DFT (LDA) run on Ba2TiSnO6 in P4/mmm (remark: doubtful: it includes the strain energy of another functional's geometry) finished: ΔH_f = -3.05 eV atom⁻¹
DFT (PBEsol) run on monoclinic YLaSi₂O₇ in C2 finished: ΔH_f = -3.27 eV atom⁻¹
DFT (LDA) run on orthorhombic VCoSi in Pnma (remark: doubtful: it includes the strain energy of another functional's geometry) finished: ΔH_f = -0.62 eV atom⁻¹
DFT (LDA) run on monoclinic ordered GeS₀.₂₅Se₀.₂₅Te₀.₅ in Pm finished: ΔH_f = -0.14 eV atom⁻¹
AM05 run on monoclinic Al₂InB₃Sb₆ in Cm (remark: doubtful: it includes the strain energy of another functional's geometry) finished: ΔH_f = 0.39 eV atom⁻¹
PET-OMat-S (machine-learned potential) run on Pd4SiGe3 in P21/m finished: ΔH_f = -0.46 eV atom⁻¹
DFT (LDA) run on orthorhombic ordered PdGe₀.₅Si₀.₅ in Pmc2₁ (remark: doubtful: it includes the strain energy of another functional's geometry) finished: ΔH_f = -0.50 eV atom⁻¹
DFT (PBE) run on red ZnP₂ (remark: doubtful: it includes the strain energy of another functional's geometry) finished: ΔH_f = -0.27 eV atom⁻¹ [measured: formation enthalpy = -101.7 kJ/mol, or -0.3513 eV/atom (tetragonal, 298 K)]
DFT (PBEsol) run on Ti2FeCoO6 in R3 (remark: doubtful: it includes the strain energy of another functional's geometry) finished: ΔH_f = -2.20 eV atom⁻¹
DFT (r2SCAN) run on Ni3Pt5GeSi7 in Pm finished: ΔH_f = -0.58 eV atom⁻¹
DFT (PBE) run on LiGaSSe in Pmn21 (remark: doubtful: it includes the strain energy of another functional's geometry) finished: ΔH_f = -0.89 eV atom⁻¹
DFT (PBEsol) run on orthorhombic ordered YSc₂.₅In₀.₅N₄ in Cmmm finished: ΔH_f = -1.70 eV atom⁻¹
WC run on hexagonal Ca₃Ag₃SbP₂ in P6̄2m (remark: doubtful: it includes the strain energy of another functional's geometry) finished: ΔH_f = -0.80 eV atom⁻¹
revPBE run on orthorhombic BaPbZr₂O₆ in Pmm2 finished: ΔH_f = -2.91 eV atom⁻¹
DFT (PBE) run on tetragonal Ba₂CoNiO₅ in P4/mmm finished: ΔH_f = -1.69 eV atom⁻¹
MACE-MPA-0 (machine-learned potential) run on tetragonal Zr₃SnO₈ in I4̄2m finished: ΔH_f = -3.04 eV atom⁻¹